Compound, Space group, Method, Remark, Formation energy per atom [eV/atom]
strontium niobium oxide Sr2NbO4, "I4/mmm, #139", MACE-MPA-0 (machine-learned potential), -, -2.90
La3GaO, P4/mmm, LDA, doubtful: it includes the strain energy of another functional's geometry, -1.46
Cl2FRb, "Cm, #8", HSE06, -, -1.37
BaPtGa2 intermetallic, "R-3m, #166", HSE06, doubtful: it includes the strain energy of another functional's geometry, -0.75
Y5InTe4, I4/m, r2SCAN, -, -1.41
CuS2Se3Y6, "C2/m, #12", PET-OMat-S (machine-learned potential), -, -1.63
SnSiGe2C4, I212121, r²SCAN+D3(BJ)-ATM, doubtful: it includes the strain energy of another functional's geometry, 0.27
Ta2Se3, P21/m, r²SCAN+SOC, doubtful: it includes the strain energy of another functional's geometry, -0.85
HfTi5Nb2N8, I4/mmm, r2SCAN, -, -1.72
CaMgP2Se6, "R3, #146", rev-vdW-DF2, -, -0.74
cesium rubidium tin bromide CsRbSnBr6, "F-43m, #216", optB88-vdW, doubtful: it includes the strain energy of another functional's geometry, -1.55
RhPt2Ni5, I4/mmm, HSE06, doubtful: it includes the strain energy of another functional's geometry, -0.25
iron cobalt telluride FeCoTe4, "P2/m, #10", r2SCAN, doubtful: it includes the strain energy of another functional's geometry, -0.09
ScPSe, P4/nmm, r2SCAN, doubtful: it relaxed to a cell whose proportions differ from the given one's by over 8%, -1.40
As4Ca3Cu4F4Pb, "I4mm, #107", r²SCAN+SOC, doubtful: it includes the strain energy of another functional's geometry, -1.67
Nb2Pt2S4SeTe3, "P1, #1", PET-OMAD-S (machine-learned potential), doubtful: it includes the strain energy of another functional's geometry, -0.58